When tetragonal Mg5S4Te [I-4m2, No. 119] (+2.25% biaxial strain in the (001) plane) is calculated with r²SCAN, the energy difference ΔE with respect to the unstrained lattice is 3.323 meV/atom and the ⟨σ∥⟩ (tension positive) is 0.930 GPa.

When monoclinic LaAg5Ba2Se5S [Cm, No. 8] (-0.5% biaxial strain in the (010) plane) is calculated with PET-OMat-S (machine-learned potential), the energy difference ΔE with respect to the unstrained lattice is 0.334 meV/atom and the ⟨σ∥⟩ (tension positive) is -0.402 GPa.

When orthorhombic hafnium dioxide [Pca21, No. 29] (-2% biaxial strain in the (100) plane) is calculated with PET-OMAD-S (machine-learned potential), the energy difference ΔE with respect to the unstrained lattice is 10.92 meV/atom and the ⟨σ∥⟩ (tension positive) is -7.961 GPa.

We ran PET-OMAD-S (machine-learned potential) on In4PSb3 [R3m] (-4.5% biaxial strain in the (0001) plane) and found that its energy difference ΔE with respect to the unstrained lattice is 36.93 meV/atom and its ⟨σ∥⟩ (tension positive) is -4.258 GPa.

We ran LDA on AlPS4 [I-4] (+0.5% biaxial strain in the (001) plane) and found that its energy difference ΔE with respect to the unstrained lattice is 0.070 meV/atom and its ⟨σ∥⟩ (tension positive) is 0.102 GPa.

We ran GGA-PBEsol on In4SbPBi2 [I-4] (+3% biaxial strain in the (001) plane, other dimensions held) and found that its energy difference ΔE with respect to the unstrained lattice is 16.67 meV/atom and its ⟨σ∥⟩ (tension positive) is 2.483 GPa.

When CuPt-ordered InGaP2 [R3m] (+1% biaxial strain in the (10-10) plane) is calculated with BEEF-vdW, the energy difference ΔE with respect to the unstrained lattice is 1.862 meV/atom and the ⟨σ∥⟩ (tension positive) is 1.307 GPa.

When AgAlO2 [P63/mmc] (+0.75% uniaxial strain along [1-100]) is calculated with r²SCAN, the energy difference ΔE with respect to the unstrained lattice is 0.483 meV/atom and the uniaxial normal stress (compression negative) is 2.116 GPa.

We ran PET-MAD-S 1.6+D3(BJ) (machine-learned potential) on rhombohedral GaIn3Te2Se2 [R3m, No. 160] (+1.5% shear strain between [1-100] and [11-20]) and found that its energy difference ΔE with respect to the unstrained lattice is 0.390 meV/atom and its τ_shear is 0.300 GPa.

When rhombohedral AlGaO2 [R-3m, No. 166] (+2.4% uniaxial strain along [1-100]) is calculated with HSE06, the energy difference ΔE with respect to the unstrained lattice is 5.967 meV/atom and the uniaxial normal stress (compression negative) is 7.613 GPa.

When orthorhombic SnGe5Si2 [Cmm2, No. 35] (+1.5% biaxial strain in the (001) plane) is calculated with PET-OMat-S (machine-learned potential), the energy difference ΔE with respect to the unstrained lattice is 3.692 meV/atom and the ⟨σ∥⟩ (tension positive) is 1.536 GPa.

We ran PBEsol+D3(BJ) on tetragonal ZnMgTe2 [P-4m2, No. 115] (+2.4% uniaxial strain along [001], other dimensions held) and found that its energy difference ΔE with respect to the unstrained lattice is 3.268 meV/atom and its uniaxial normal stress (compression negative) is 1.505 GPa.

We ran r²SCAN on monoclinic niobium diphosphide [C2/m, No. 12] (-1% biaxial strain in the (001) plane) and found that its energy difference ΔE with respect to the unstrained lattice is 3.277 meV/atom and its ⟨σ∥⟩ (tension positive) is -3.237 GPa.

When tetragonal Cd5S3Te2 [I-4m2, No. 119] (-2.25% uniaxial strain along [001], other dimensions held) is calculated with PET-OMAD-S+D3(BJ) (machine-learned potential), the energy difference ΔE with respect to the unstrained lattice is 2.700 meV/atom and the uniaxial normal stress (compression negative) is -1.414 GPa.

We ran GGA-PBEsol on monoclinic Sn3CdZnO8 [Cm, No. 8] (+0.5% uniaxial strain along [010]) and found that its energy difference ΔE with respect to the unstrained lattice is 0.229 meV/atom and its uniaxial normal stress (compression negative) is 1.125 GPa.

When tetragonal CdBeO2 [I-42d, No. 122] (-2% uniaxial strain along [100]) is calculated with SCAN+rVV10, the energy difference ΔE with respect to the unstrained lattice is 1.816 meV/atom and the uniaxial normal stress (compression negative) is -2.631 GPa.

We ran GGA-PBEsol on cubic PbZr3Ba4O12 [Im-3m, No. 229] (-1.6% uniaxial strain along [111]) and found that its energy difference ΔE with respect to the unstrained lattice is 2.437 meV/atom and its uniaxial normal stress (compression negative) is -3.301 GPa.

When wurtzite BeSe [P63mc] (+3% shear strain between [1-100] and [11-20]) is calculated with PET-OMat-S (machine-learned potential), the energy difference ΔE with respect to the unstrained lattice is 2.656 meV/atom and the τ_shear is 1.628 GPa.

When stannite CZTSe (+2% biaxial strain in the (110) plane) is calculated with r2SCAN+D3(BJ), the energy difference ΔE with respect to the unstrained lattice is 6.599 meV/atom and the ⟨σ∥⟩ (tension positive) is 2.312 GPa.

We ran SevenNet-0 (machine-learned potential) on monoclinic AlGaCaSe2S2 [P21, No. 4] (-1.6% biaxial strain in the (010) plane) and found that its energy difference ΔE with respect to the unstrained lattice is 3.859 meV/atom and its ⟨σ∥⟩ (tension positive) is -1.550 GPa.

We ran PET-OMAD-S (machine-learned potential) on AlB2N2P [I-4m2] (+3% uniaxial strain along [001]) and found that its energy difference ΔE with respect to the unstrained lattice is 8.200 meV/atom and its uniaxial normal stress (compression negative) is 9.281 GPa.

We ran rev-vdW-DF2 on trigonal silicon phosphide [P-3m1, No. 164] (+2% biaxial strain in the (0001) plane) and found that its energy difference ΔE with respect to the unstrained lattice is 8.929 meV/atom and its ⟨σ∥⟩ (tension positive) is 3.395 GPa.

When Sr2CaO3 [P-3m1] (+1% biaxial strain in the (0001) plane) is calculated with rSCAN, the energy difference ΔE with respect to the unstrained lattice is 1.772 meV/atom and the ⟨σ∥⟩ (tension positive) is 1.966 GPa.

When HgSc2Se2Te2 [C2] (+3% biaxial strain in the (001) plane) is calculated with r²SCAN, the energy difference ΔE with respect to the unstrained lattice is 7.738 meV/atom and the ⟨σ∥⟩ (tension positive) is 1.223 GPa.